Simulation summary

amorphous InGaZnO4 (a-InGaZnO4), O atom (neighbours Ga at 1.79 Å (which has 4 O), Zn at 1.90 Å (5 O), Zn at 2.05 Å (5 O)), no defects, quench #3, broadening = 1 eV, energy calibrated to expt. ZnO peak by LAK with a full core hole on r2SCAN geometries (remark: such values missed their lab check; a learned potential made the glass) → photon energy at which the O K-edge absorption cross section first reaches 0.25 Mb 531.74 eV, E_centroid (O K-edge XAS, 528–548 eV) 538.78 eV, energy of the 1st of 4 peaks in the oxygen K-edge X-ray absorption spectrum 534.0 eV, O K-edge XAS peak position (peak 2 of 4) 538.9 eV, photon energy at the 3rd of 4 O K-edge absorption maxima 542.9 eV, O K-edge NEXAFS peak position (4th of 4) 544.9 eV
unsupported 5-cation-layer HfO2 (111) slab cleaved from the monoclinic P21/c phase, +1.5% in-plane biaxial strain, unpassivated by r2SCAN+rVV10 (remark: not checked against measurements) → γ_surf (mean of both faces, relative to the equally strained crystal) 1.78 J/m2, energy difference ΔE relative to the undeformed monoclinic (P21/c) bulk crystal 572.8 meV per cation, E_rel of the parent bulk at equal strain (ref. unstrained bulk m-phase, P21/c) 16.6 meV per cation, magnitude of the vacuum-level offset between the two faces 0.00 eV
InF3 (01-12) surface, reaction In* + 3 F* + 3 Si(CH3)3(OCH3)(g) → In vacancy + In(OCH3)3(g) + 3 SiF(CH3)3(g) at a top In atom (originally bonded to 6 F), periodic surface cell, 1.17 nm² in area by HSE06-D3(BJ)//r2SCAN+rVV10 (remark: r2SCAN+rVV10 missed its lab check on which materials etch) → energy change of the overall reaction per etched atom 4.34 eV
clean W(110) surface, reaction SiH3(NSi2H6) → SiH3* + NSi2H6*, 1.13 nm² of surface per supercell by rev-vdW-DF2//r2SCAN+rVV10 (remark: r2SCAN+rVV10 missed its lab check on barriers) → activation barrier from the adsorbed state 0.54 eV, ETS − E(separated reactants) -5.45 eV
CH3I adsorbed on Al-terminated theta-CuAl2(001) by rev-vdW-DF2 → change in zero-point energy upon adsorption 0 eV, net QTAIM charge on the adsorbate -0.13 e, change in work function due to adsorption of one adsorbate per 1.46 nm² -0.38 eV, highest adsorbate normal-mode frequency (harmonic approximation) 3111 cm-1
excess Al atom in non-crystalline Ta3N5, q = +3 e, averaged over the simulation cells by r2SCAN meta-GGA (remark: a learned potential made the glass) → Bader charge of Al in the initial state of the migration 2.51 e, initial-state total magnetic moment for migration 0 Bohr magnetons, nearest-neighbor distance of Al in the initial state of migration 1.90 Å, network deformation energy of the glass in the initial configuration of the diffusion hop 3.66 eV
polar orthorhombic (Pca21) HfO2 with Lu on 6.25% of the cation sites and Nb on 6.25% of the cation sites, σ = 0, Hf28Lu2Nb2O64 SQS (one configuration), monodomain, direction 1 = longest axis, direction 3 = +P defined from the fluorite structure by r2SCAN meta-GGA (remark: not checked against measurements) → elastic constant C11 368 GPa, elastic constant C22 406 GPa, elastic constant C33 399 GPa, elastic constant C23 130 GPa, elastic constant C13 106 GPa, elastic constant C12 139 GPa
Si(111) covered by 1 ML H (one per top Si atom), etch step I2(g) → I (on its neighbour I) + I (on the site's own Ge), with the surface's Ge-I parted, which frees I2 (the first reaction of I2 near the Ge-Si back bond of (*Si)GeI3), periodic surface cell, 1.15 nm² in area by r2SCAN+rVV10 (remark: this method missed its lab check on barriers; another bond may react more easily) → activation energy from the adsorbed state 1.04 eV, transition-state energy vs. reactants at infinite separation 0.47 eV, backward reaction barrier 1.02 eV, Ea,overall (largest rise from any state to a later one) 1.04 eV